1. amorphous indium gallium zinc oxide with an atomic ratio of In:Ga:Zn = 2:1:3, O atom (bonded to 1 In and 2 Ga at 1.86 to 2.19 Å), defect-free quenched configuration #5: r²SCAN with semicore states (remark: such values missed their lab check; a learned potential made the glass) oxygen-17 quadrupolar coupling C_Q 5.07 MHz
2. non-crystalline In-Zn oxide of metal composition In:Zn = 1:2, O atom (bonded to 1 In and 3 Zn; 3.76 Å from the defect) at an O vacancy (charge 0; the missing O was bonded to 1 In and 3 Zn; nearest metals Zn at 1.7 Å, Zn at 1.8 Å, In at 2.2 Å, Zn at 2.7 Å and In at 3.0 Å): LAK on r²SCAN geometries (remark: such values missed their lab check; a learned potential made the glass; it may ionize in a larger cell; includes a lasting rearrangement of the glass) oxygen-17 quadrupolar coupling C_Q -1.43 MHz